- orthorhombic copper selenophosphate in Pmn2_1, platinum replacing copper (site 2 of 2), on 1 of 12 sublattice sites: MACE-MPA-0 (machine-learned potential) energy of substitution 0.63 eV